With r2SCAN+rVV10, we obtain for the reaction SiH4(g) → SiH3* + H* (dissociative adsorption) at the two atoms of one dimer (bare Si and bare Si) on clean Si(001)-2×1, with one P atom in the nearest like top site that isn't bonded to the site (2.36 nm² cell) (remark: this method missed its lab check on barriers) an activation barrier (from the adsorbed state) of 0.22 eV, a transition-state energy (relative to the separated reactants) of -0.13 eV, a reverse barrier of 2.19 eV and an overall barrier (largest rise from any state to a later one) of 0.22 eV. With ωB97M-V//r2SCAN+rVV10 with a CCSD(T) cluster correction, we obtain for the reaction SiH3* → SiH2* + H* (decomposition of an adsorbed fragment; the group's H moves to a surface C atom that is bonded to its site) at two bonded surface atoms (Si-SiH3 and bare C) on otherwise H-covered 4H-SiC(112̄0) (A = 1.07 nm² per surface cell) (remark: r2SCAN+rVV10 missed its lab check on barriers) an activation barrier of 1.27 eV and a reverse barrier of 1.93 eV. With rev-vdW-DF2//r2SCAN+rVV10, we obtain for the reaction HBpin → B(pin)* + H* (HBpin = pinacolborane) on bare W(110) surface (A = 1.13 nm² per cell) (remark: r2SCAN+rVV10 missed its lab check on barriers) an activation barrier (from the adsorbed state) of 0.09 eV and a transition-state energy (relative to the separated reactants) of -1.76 eV. With ωB97M-V//r2SCAN+rVV10, we obtain for the reaction BuSH → SBu* + H* (by S-H scission, opening one of the surface's Si-Si bonds; BuSH = butanethiol) on silicon (100)-(2×1) surface in which every dimer carries one NH₂ group and one hydrogen atom (NH₂ always on the same side of the row) (A = 1.18 nm² per cell) (remark: r2SCAN+rVV10 missed its lab check on barriers) an activation barrier (from the adsorbed state) of 1.77 eV and a transition-state energy (relative to the separated reactants) of 1.19 eV. Calculations on the etch step (*O)2SiF(OH) + HCl(g) → (*O)SiClF(OH) + *OH (HCl breaking the Si-O back bond) on OH-terminated α-quartz SiO₂(0001) (9.7 geminal silanols/nm²) (surface area of 1.44 nm² per cell) with HSE06-D3(BJ)//r2SCAN+rVV10 (remark: r2SCAN+rVV10 missed its lab check on barriers; a higher saddle may lie on the way; the saddle covers only part of the step) yield an activation barrier (from the adsorbed state) of 1.74 eV, a transition-state energy (relative to the separated reactants) of 1.44 eV, a reverse barrier of 0.65 eV and an overall barrier (largest rise from any state to a later one) of 1.74 eV. Calculations on the etch step (*Ge)(*GeH)(*Si)Si(OH) + HF(g) → (*GeH)(*Si)SiF(OH) + *GeH (HF breaking the Si-Ge back bond) on slab of Si₀.₅Ge₀.₅(100) with OH and H bonded to the Si and Ge atoms of each dimer, respectively, on alternating sides of the row (scission of the 2.39 Å bond at the Si center initially coordinated by one O (1.66 Å), one Si (2.36 Å) and two Ge (2.39, 2.47 Å), 1.22 nm² cell) with RPBE//r2SCAN+rVV10 (remark: r2SCAN+rVV10 missed its lab check on barriers; one random arrangement of the alloy) yield an activation barrier (from the adsorbed state) of 1.67 eV, a transition-state energy (relative to the separated reactants) of 1.35 eV and a reverse barrier of 1.55 eV. With RPBE//r2SCAN+rVV10, we obtain for the reaction Si2H6(g) → Si2H5* + H* (dissociative adsorption) at the two atoms of one dimer (bare Si and bare Si) on clean Si₀.₇₅Ge₀.₂₅(001) 2x1 (A = 2.41 nm² per surface cell) (remark: r2SCAN+rVV10 missed its lab check on barriers; one random arrangement of the alloy) an activation barrier (from the adsorbed state) of 0.18 eV, a transition-state energy (relative to the separated reactants) of 0.33 eV, a reverse barrier of 1.87 eV and an overall barrier (largest rise from any state to a later one) of 0.33 eV. With rev-vdW-DF2//r2SCAN+rVV10, we obtain for the reaction N-H* + SiH3(NiPr2) → N-SiH3* + HNiPr2 (first ligand exchange) on β-Si3N4(0001) with 6.0 NH2 and 6.0 NH per nm² (1.50 nm² cell) (remark: r2SCAN+rVV10 missed its lab check on barriers) an activation barrier (from the adsorbed state) of 1.34 eV, a transition-state energy (relative to the separated reactants) of 0.88 eV, a reverse barrier (from the adsorbed products) of 1.49 eV and an overall barrier (largest rise from any state to a later one, desorption included) of 1.34 eV. Calculations on the reaction C5H13O2Si* + H2O → C5H14O3Si + H* at a full inhibitor layer of trimethoxy(propyl)silane (bound by Si(nPr)(OMe)3 → SiC5H13O2* + CH2O* + ½ H2; 2.0 per nm²) on bare Mo(110) (1.54 nm² cell) with RPBE//r2SCAN+rVV10 (remark: r2SCAN+rVV10 missed its lab check on layers' densities and losses; a higher saddle may lie on the way; a lower path may exist) yield an activation barrier (from the adsorbed state) of 1.97 eV and a transition-state energy (relative to the separated reactants) of 2.38 eV. With RPBE//r2SCAN+rVV10, we obtain for the reaction O-H* + O-HfI3* → (O)2HfI2* + HI (later ligand exchange; following O-H* + HfI4 → O-HfI3* + HI; the grafted Hf is bonded to two O and one OH of the surface) on m-HfO₂(1̄11) surface with mixed hydroxylation, 2.3 bridging and 2.3 terminal OH per nm² (A = 1.31 nm² per surface cell) (remark: r2SCAN+rVV10 missed its lab check on barriers) an activation barrier of 1.08 eV, a reverse barrier (from the adsorbed products) of 0.21 eV and an overall barrier (largest rise from any state to a later one, desorption included) of 1.08 eV. Calculations on the reaction GeH4(g) → GeH3* + H* (dissociative adsorption; GeH3 goes to the Sn atom and H to the Ge atom) at neighbouring atoms of two dimers in one row (bare Ge and bare Sn) on clean Ge(001)-2×1 (2.56 nm² cell) with rev-vdW-DF2//r2SCAN+rVV10 (remark: r2SCAN+rVV10 missed its lab check on barriers) yield an activation barrier (from the adsorbed state) of 0.69 eV, a transition-state energy (relative to the separated reactants) of 0.39 eV, a reverse barrier of 1.21 eV and an overall barrier (largest rise from any state to a later one) of 0.69 eV. Calculations on the reaction O-[C3H9Si]* + MoCl5 → O-MoCl4* + [C3H9Si]Cl at a full inhibitor layer of (dimethylamino)trimethylsilane (bound by SiMe3(NMe2) + H* → SiC3H9* + C2H7N; 2.8 per nm²) on Cu₂O(100) model of the Cu native oxide, with 5.6 bridging OH sites per nm² (A = 1.43 nm² per cell) with optB88-vdW//r2SCAN+rVV10 (remark: not checked against measurements; an unconfirmed saddle; its electronic state is in doubt; the adsorbed precursor is ionized, so this holds only at about one per cell) yield an activation barrier (from the adsorbed state) of 3.08 eV. With rev-vdW-DF2//r2SCAN+rVV10, we obtain for the reaction HfCl4 → HfCl3* + Cl* on amorphous InGaZnO₄ film surface with an areal OH density of 6.9/nm² (A = 1.16 nm² per cell) (remark: r2SCAN+rVV10 missed its lab check on barriers; a lower path may exist; an unconfirmed saddle; includes a rearrangement of the surface; one patch of a glass that a learned potential made; other bonds change too; the adsorbed molecule has a nearly broken bond; the slab has a lower form) an activation barrier (from the adsorbed state) of 1.30 eV. With HSE06-D3(BJ)//r2SCAN+rVV10, we obtain for the reaction NH2* + H* → NH* + H2(g) (elimination from an adsorbed fragment; the group's H leaves with the other site's H) at two neighbouring top atoms (Al-NH2 and Al-H) on AlN(0001) with H background coverage around the reaction site (three-quarters of the surface atoms H-terminated, A = 1.00 nm² per cell) (remark: not checked against measurements; the surface rearranged as it relaxed) an activation barrier of 1.48 eV and a reverse barrier (from the adsorbed products) of 0.82 eV. Calculations on the reaction SiH4(g) → SiH3* + H* (dissociative adsorption; SiH3 goes to the As atom and H to the Ga atom) at the two atoms of one dimer (bare Ga and bare As) on clean GaAs(001)-c(4×4)α surface (central dimer of the block, 1.28 nm² surface cell) with HSE06-D3(BJ)//r2SCAN+rVV10 (remark: r2SCAN+rVV10 missed its lab check on barriers) yield an activation barrier (from the adsorbed state) of 1.09 eV, a transition-state energy (relative to the separated reactants) of 0.63 eV, a reverse barrier of 1.33 eV and an overall barrier (largest rise from any state to a later one) of 1.09 eV. With ωB97M-V//r2SCAN+rVV10, we obtain for the reaction O-H* + SiH2(NEt2)2 → O-SiH2(NEt2)* + HNEt2 (first ligand exchange) on hydroxylated monoclinic ZrO₂(1̄11) with 4.5 bridging OH/nm² (A = 1.33 nm² per surface cell) (remark: r2SCAN+rVV10 missed its lab check on barriers; a higher saddle may lie on the way) an activation barrier (from the adsorbed state) of 0.53 eV, a transition-state energy (relative to the separated reactants) of -1.48 eV and an overall barrier (largest rise from any state to a later one, desorption included) of 1.41 eV.